Computed values

| Crystal | Case | Functional | C 2p weight in the hole orbital created by vertical ionization [%] | C 2s weight in the hole orbital created by vertical ionization [%] | Y 4d weight in the hole orbital created by vertical ionization [%] | H 1s weight in the hole orbital created by vertical ionization [%] | Fraction of the orbital vacated by vertical ionization not spanned by the occupied free-atom shells [%] | Root-mean-square (RMS) radius of the orbital from which the electron is removed in vertical ionization [angstrom] |
|---|---|---|---|---|---|---|---|---|
| gaseous YPhCl2 | name: dichloro(phenyl)yttrium | ωB97M-V//ωB97X-D3(BJ) | 68 | 9 | 9 | 4 | 4 | 1.6 |